Simulation summary

Within r2SCAN+D3(BJ), SSe6TeW4 (space group No. 8) ((100) in-plane biaxial strain of -0.75%) is found to have a directionally averaged hole effective mass (harmonic mean) of 0.941 m_0, an energy difference ΔE with respect to the unstrained lattice of 1.796 meV atom⁻¹ and an average of the two in-plane principal stresses (tension taken as positive) of -1.798 GPa.
Within r2SCAN+rVV10, MgSn3O4 (space group Cm) is found to have a directionally averaged hole effective mass (harmonic mean) of 1.686 m_0, a VRH shear modulus G of 21.18 GPa, a Young's modulus E in the Hill approximation of 54.44 GPa and a Hill-averaged Poisson ratio of 0.285.
GeMg2O6Si (space group No. 8) (+1.12% shear deformation between [010] and [100]) was studied in LDA (remark: doubtful), where its directionally averaged hole effective mass (harmonic mean) equals 5.715 m_0.
Within rev-vdW-DF2, GeSi5N8 (space group Pm) (-2% biaxial strain in the (010) plane) is found to have a directionally averaged hole effective mass (harmonic mean) of 0.990 m_0.
Within PBEsol, GeHfN8Si4 (space group No. 6) (remark: doubtful) is found to have a directionally averaged hole effective mass (harmonic mean) of 3.034 m_0.
O6Si2Sn (space group No. 21) was studied in mBJ (remark: doubtful), where its directionally averaged hole effective mass (harmonic mean) equals 2.748 m_0.
B1 rubidium hydride ((001) in-plane biaxial strain of +0.75%) was studied in PBE, where its directionally averaged hole effective mass (harmonic mean) equals 0.976 m_0, its energy difference ΔE with respect to the unstrained lattice equals 0.227 meV atom⁻¹ and its average of the two in-plane principal stresses (tension taken as positive) equals 0.195 GPa.
cubic potassium antimonide was studied in LDA (remark: doubtful), where its directionally averaged hole effective mass (harmonic mean) equals 0.851 m_0.